the Ru-Ir compound RuIr (P4/mmm, No. 123) (+2.25% (001) biaxial strain) was studied in MACE-MPA-0 (machine-learned potential), where its volume per atom equals 14.6 Å³ per atom.

Within PBE0@PBE, In₃AlB₂N₆ (Cm, No. 8) (under 2.5 GPa pressure) is found to have a theoretical direct band gap of 2.442 eV.

SnReS2Se2 (P3m1) was studied in DFT-LDA, where its electronic density of states near the Fermi level (within about 0.2 eV) equals 0.544 states/eV per atom, its near-EF spin polarization equals 27.49 % and its largest on-site spin moment equals 0.625 μB.

BaSnS3 (P63/mmc) was studied in revPBE, where its harmonic mean of the directional hole effective masses equals 0.658 mₑ, its C11 equals 67.16 GPa, its C12 equals 24.46 GPa, its C13 equals 9.58 GPa and its C33 equals 91.78 GPa.

Within PBE+D3(BJ), ZB indium monoarsenide (-2% (001) biaxial strain) is found to have a strain energy of 5.101 meV/atom and an average in-plane stress (σxx + σyy)/2 (tensile > 0) of -1.477 GPa.

magnesium monosulfide (F-43m, No. 216) was studied in SCAN, where its theoretical E_gap equals 4.17 eV.

Within r²SCAN, scandium orthoaluminate (R3, No. 146) is found to have a theoretical direct band gap of 5.111 eV.

W2MnSi (Fm-3m) was studied in GGA-PBEsol (remark: not the ground state), where its electronic density of states near the Fermi level (within about 0.2 eV) equals 0.956 states/eV per atom, its average Fermi velocity equals 3.771 10⁵ m/s, its near-EF spin polarization equals 41.00 % and its largest on-site spin moment equals 1.788 μB.

Within PBE0, tin lead bromide (SnPbBr₄) (P2/m, No. 10) is found to have a theoretical E_gap of 3.48 eV.

ordered Hf₀.₅Ti₀.₅O₂ (I-4m2, No. 119) was studied in RPBE, where its conduction-band effective mass equals 0.84 mₑ.

Li₈GeO₆ (P6₃cm, No. 185) (uniaxially strained by -1% along [1-100]) was studied in GGA-PBEsol, where its conduction-band effective mass equals 0.61 mₑ.

Within GGA-PBEsol, tantalum tungsten silicide (TaWSi₄) (Cmmm, No. 65) (uniaxially strained by -1.5% along [001]) (remark: without LO-TO splitting) is found to have a highest phonon wavenumber at q = 0 (without LO–TO splitting) of 406 cm⁻¹.

Within MACE-MPA-0 (machine-learned potential), MgCd2ZnO4 (Pm) (+2% uniaxial strain along [001]) is found to have a volume per atom of 14.4 Å³ per atom.

LaYO3 (P3m1) was studied in r²SCAN+rVV10, where its theoretical E_gap equals 4.44 eV.

Within GFN1-xTB (tight binding), Ga₄PAs₂Sb (R3m, No. 160) is found to have a lowest zone-centre optic mode frequency (negative when imaginary) of 26.24 cm⁻¹.

Experiment gives GaP0.25As0.75 (alloy, F-43m) an electron mass of 0.15 m_e (5.7e+18 carriers per cm³, 300 K, n-type, reflectivity and Faraday rotation). Ga4As3P (Cm) (-3% biaxial strain in the (001) plane) was studied in r²SCAN+D3(BJ), where its conduction-band effective mass equals 0.16 mₑ.